Simulation summary

(101) Bi2ZnO4 surface [P4/ncc, #130]; r²SCAN (remark: perhaps lowered by a distortion); surface formation energy: 0.46 J m-2
Ca3AuN [Pm-3m], (110) surface; GGA-PBEsol; surface formation energy: 0.80 J m-2
(111) Ti4WGe3 surface [I4/mcm, #140]; r²SCAN; surface formation energy: 2.10 J m-2
AlTe2 [P-3m1], (10-12) surface; rev-vdW-DF2 (remark: perhaps lowered by a distortion); surface formation energy: 0.25 J m-2
(123) Zn2SiSe4 surface [I-4, #82]; r²SCAN+rVV10; surface formation energy: 0.73 J m-2
Mg2SeF2 [I41/amd], (118) surface; r²SCAN; surface formation energy: 0.54 J m-2
(11-20) La13Ir3O24 surface [R-3, #148]; r²SCAN; surface formation energy: 1.05 J m-2
MgWN2 [R3m], (01-15) surface; r²SCAN (remark: may be polar); surface formation energy: 2.80 J m-2
(10-11) Be4Si3BC3N surface [P6_3mc, #186]; r²SCAN (remark: may be polar); surface formation energy: 2.27 J m-2
(0001) Al7Ge9Te8 surface [R3m, #160]; optB86b-vdW; surface formation energy: 0.15 J m-2
(10-10) LiPb3SiSe4Br3 surface [P-3, #147]; r²SCAN; surface formation energy: 0.13 J m-2
(331) NiGaGe surface [F-43m, #216], no spin; r²SCAN; surface formation energy: 1.22 J m-2
(101) GaGeSe4 surface [I-42m, #121]; r²SCAN+rVV10 (remark: perhaps lowered by a distortion); surface formation energy: 0.25 J m-2
(10-14) MgHfZr4N6 surface [R-3m, #166]; r²SCAN; surface formation energy: 1.93 J m-2
(0001) Mo4C3 surface [P6_3/mmc, #194]; r²SCAN; surface formation energy: 2.53 J m-2
(010) Co9Ga8Sb2 surface [P-1, #2]; r²SCAN; surface formation energy: 1.11 J m-2